Simulation summary

r2SCAN gives Cl on the Al sublattice at the Σ7 (321)[-111] symmetric tilt GB of CsCl-ordered NiAl (substituting for Al 0.2 Å from the boundary plane, one solute atom per 0.92 nm²) (remark: not checked against measurements; the solute relaxes over 1 Å off that site) a segregation energy from a substitutional site in bulk NiAl (negative if bound) of -1.33 eV.